Within r2SCAN+rVV10, the reaction HfCp(NMe2)3 → Hf(C5H5)(NMe2)2* + NMe2* (HfCp(NMe2)3 = (cyclopentadienyl)tris(dimethylamido)hafnium) at a full inhibitor layer of butyltrihydroxysilane (bound by Si(nBu)(OH)3 → SiC4H11O3* + ½ H2; 5.1 per nm²) on clean (0001) facet of Ru (1.57 nm² supercell) (remark: not checked against measurements; a surface atom is drawn up, over an unknown barrier; from a constrained structure, not a true saddle) is found to have a transition-state energy referenced to the reactants at infinite separation of 5.33 eV, an energy barrier with respect to the adsorbed state of 6.04 eV and an increase in TS energy caused by the inhibitor, relative to the uninhibited surface, each at its best site of 7.81 eV.

The reaction O-[C8H11O2Si]* + HfCp(NMe2)3 → O-Hf(C5H5)(NMe2)2* + [C8H11O2Si]NMe2* (HfCp(NMe2)3 = (cyclopentadienyl)tris(dimethylamido)hafnium) at a full inhibitor layer of trimethoxy(phenyl)silane (bound by SiPh(OMe)3 + H* → SiC8H11O2* + CH4O; 2.5 per nm²), less one molecule per cell, on a-HfO2 slab with 6.7 surface OH per nm² (1.19 nm² supercell) was studied in optB88-vdW//r2SCAN+rVV10 (remark: not checked against measurements; a spectator ligand has slipped on or left its metal; one patch of a glass that a learned potential made; other bonds change too; the reference layer relaxed to a lower form), where its E(adsorbed products) − E(separated reactants) equals 0.41 eV.

Within r2SCAN+rVV10, the reaction C6H6N* + NH3 → aniline + NH2* at a full inhibitor layer of aniline (bound by aniline → C6H6N* + ½ H2; 2.7 per nm²) on clean (110) facet of W (1.48 nm² supercell) is found to have a minimum possible magnitude of the transition state's imaginary frequency of 893 1/cm and a zero-point energy difference between the transition state and the separated reactants of 0.02 eV.

The reaction MoCl5 → MoCl4* + Cl* at a full inhibitor layer of 3-hexyne (bound by hexyne + H* → C6H11*; 2.7 per nm²), less one molecule per cell, on amorphous WO3 with 4.1 OH per nm² (a model of tungsten's native oxide) (1.46 nm² cell) was studied in r2SCAN+rVV10 (remark: one patch of a glass that a learned potential made), where its transition-state Bader charge of the reacting W atom equals 2.98 e, its transition-state Bader charge of the reacting O atom equals -0.95 e, its transition-state Bader charge of the reacting Mo atom equals 2.08 e and its transition-state Bader charge of the reacting Cl atom equals -0.46 e.

The reaction GaMe3 → GaMe2* + Me* (GaMe3 = trimethylgallium) at a full inhibitor layer of butanethiol (bound by BuSH → C4H9S* + ½ H2; 5.6 per nm²) on pristine TiN(100) (10 Pa gas pressure, 1.78 nm² cell) was studied in transition-state theory on rev-vdW-DF2//r2SCAN+rVV10 (remark: not checked against measurements; from a constrained structure, not a true saddle; its electronic state is in doubt; the inhibitors move aside, over an unknown barrier; the reference layer relaxed to a lower form; with estimated vibrations), where its log10 of the surface reaction rate constant relative to the adsorbed state, k in s⁻¹, T = 250 °C equals -24.8.

Within r2SCAN+rVV10, the reaction Si-H* + RuO4 → Si-(RuO4·H)* on 2×1 reconstruction of the Si0.5Ge0.5 (100) surface terminated with one hydrogen per dimerized atom (1.22 nm² supercell) (remark: this method missed its lab check on barriers; one random arrangement of the alloy) is found to have a transition-state energy referenced to the reactants at infinite separation of -0.34 eV.

The reaction [C6H6N]* + HfCl4 → Cl* + [C6H6N]HfCl3* at a full inhibitor layer of aniline (bound by aniline → C6H6N* + ½ H2; 3.9 per nm²) on (2×1)-O/Mo(110) with 1/2 ML of O at 3-fold sites (1.82 nm² supercell) was studied in rev-vdW-DF2//r2SCAN+rVV10 (remark: not checked against measurements), where its E(adsorbed products) − E(separated reactants) equals -0.57 eV and its ΔEr for non-interacting reactants going to non-interacting products equals 1.45 eV.

The reaction Ru(chd)(CO)3 → C9H7O3Ru* + H* (by C-H scission, on the surface's metal atoms; Ru(chd)(CO)3 = tricarbonyl(1,3-cyclohexadiene)ruthenium) on bare cubic TaN(100), distorted (1.54 nm² cell) was studied in r2SCAN+rVV10 (remark: a structure isn't fully relaxed; other bonds change too; the ideal slab's distortion is peculiar to this cell), where its dTS(C–H) of the bond cleaved in the reaction equals 1.63 Å, its minimum possible magnitude of the transition state's imaginary frequency equals 958 1/cm and its zero-point energy difference between the transition state and the separated reactants equals -0.25 eV.

The reaction HfCl4 → HfCl3* + Cl* at a full inhibitor layer of butyltrihydroxysilane (bound by Si(nBu)(OH)3 → SiC4H11O3* + ½ H2; 5.4 per nm²) on clean (111) facet of Cu (10 Pa gas pressure, 1.48 nm² cell) was studied in transition-state theory on optB88-vdW//r2SCAN+rVV10 (remark: not checked against measurements; from a constrained structure, not a true saddle; includes a rearrangement of the surface; other bonds change too; the reference layer relaxed to a lower form; the top may be a constrained point on the way into the layer; with estimated vibrations), where its decadic logarithm of the reverse reaction rate constant, k in s⁻¹, at 250 °C equals 2.8.

Tricarbonyl(2,3-dimethylbutadiene)ruthenium adsorbed on (NH2 + H)/Si(100)-(2×1) (1 NH2 and 1 H per dimer, all NH2 on the same side of the row) (1.18 nm² supercell) was studied in transition-state theory on HSE06-D3(BJ)//r2SCAN+rVV10 (remark: not checked against measurements), where its kB T² d ln k_des/dT for molecular desorption at 250 °C equals 0.57 eV, its decadic logarithm of the molecular desorption rate constant in s⁻¹ at 150 °C equals 11.0 and its decadic logarithm of the molecular desorption rate constant in s⁻¹ at 250 °C equals 12.3.

Within transition-state theory on rev-vdW-DF2//r2SCAN+rVV10, the reaction [C2H5O]* + MoCl5 → Cl* + [C2H5O]MoCl4 at a full inhibitor layer of ethanol (bound by EtOH → C2H5O* + H*; 5.1 per nm²) on bare C54-TiSi2(001) (1.57 nm² cell, gas at 10 Pa) (remark: not checked against measurements; an unconfirmed saddle; the slab has a lower form; with estimated vibrations) is found to have a decadic logarithm of the reverse reaction rate constant, k in s⁻¹, at 400 °C of 5.9 and a log10 γ (γ = reaction probability per collision) at 400 °C of -4.0.

Within transition-state theory on rev-vdW-DF2//r2SCAN+rVV10, the reaction Ru(tmm)(CO)3 → C7H5O3Ru* + H* (by C-H scission; Ru(tmm)(CO)3 = tricarbonyl(trimethylenemethane)ruthenium) at a full inhibitor layer of aniline (bound by aniline → C6H6N* + ½ H2; 3.0 per nm²), less one molecule per cell, on bare Rh(111) (0.99 nm² cell, gas at 10 Pa) (remark: not checked against measurements; assumes that the H is carried off; its electronic state is in doubt; r2SCAN+rVV10's magnetism here may be an artefact; with estimated vibrations) is found to have a log10 of the net rate per site in s⁻¹ at 150 °C, for this reaction in the absence of competing ones of -2.0, a log10 of the net rate per site in s⁻¹ at 250 °C, for this reaction in the absence of competing ones of -2.1 and a log10 of the net rate per site in s⁻¹ at 350 °C, for this reaction in the absence of competing ones of -2.1.

Within r2SCAN+rVV10, dicobalt hexacarbonyl tert-butylacetylene adsorbed on a full inhibitor layer of (dimethylamino)trimethylsilane (bound by SiMe3(NMe2) + H* → SiC3H9* + C2H7N; 2.8 per nm²) on a-SiO2 slab with 4.1 surface OH per nm² (1.45 nm² supercell) (remark: one patch of a glass that a learned potential made; the slab has a lower form) is found to have a shortest O–H distance between the molecule and an inhibitor (O in the molecule, H in the inhibitor) of 2.50 Å, a Δz of the precursor's Co from the undisturbed layer's top heavy atom, positive above it of 1.9 Å and a Bader charge of the adsorbate of -0.02 e.

Within r2SCAN+rVV10, the reaction Ru(chd)(CO)2* + H2 → Ru(chd)(CO)2(H2) (which leaves the surface) on β-Si3N4(0001) with 6.0 OH and 6.0 NH per nm², carrying the product of Ru(chd)(CO)3 → Ru(chd)(CO)2* + CO (1.50 nm² supercell) (remark: not checked against measurements; the reference surface relaxed to a lower form; the slab has a lower form) is found to have an energy barrier with respect to the adsorbed state of 0.42 eV, a transition-state energy referenced to the reactants at infinite separation of 0.34 eV, an E(adsorbed products) − E(separated reactants) of -0.27 eV, a ΔEr for non-interacting reactants going to non-interacting products of 0.34 eV and a byproduct desorption energy, E_des of 0.61 eV.

Within transition-state theory on HSE06-D3(BJ)//r2SCAN+rVV10, the reaction O-H* + Ru(tmm)(CO)3 → O-Ru(CO)3(tmm·H)* (Ru(tmm)(CO)3 = tricarbonyl(trimethylenemethane)ruthenium) at a full inhibitor layer of butanethiol (bound by BuSH + OH* → C4H9S* + H2O; 5.7 per nm²), less one molecule per cell, on wurtzite CoO(0001) with 5.7 bridging OH per nm² (a model of cobalt's native oxide) (1.40 nm² cell, gas at 10 Pa) (remark: not checked against measurements; a higher saddle may lie on the way; from a constrained structure, not a true saddle; other bonds change too; with estimated vibrations) is found to have a log10 of the net rate per site in s⁻¹ at 150 °C, for this reaction in the absence of competing ones of -34.9, a log10 of the net rate per site in s⁻¹ at 250 °C, for this reaction in the absence of competing ones of -28.4 and a log10 of the net rate per site in s⁻¹ at 350 °C, for this reaction in the absence of competing ones of -24.0.

The reaction O-[C6H12BO2]* + MoCl5 → O-MoCl4* + [C6H12BO2]Cl at a full inhibitor layer of pinacolborane (bound by HBpin + H* → BC6H12O2* + H2; 2.7 per nm²), less one molecule per cell, on a-Al2O3 slab with 7.2 surface OH per nm² (1.11 nm² supercell) was studied in HSE06-D3(BJ)//r2SCAN+rVV10 (remark: not checked against measurements; an unconfirmed saddle; one patch of a glass that a learned potential made; the slab has a lower form), where its transition-state energy referenced to the reactants at infinite separation equals -0.47 eV and its energy barrier with respect to the adsorbed state equals 1.00 eV.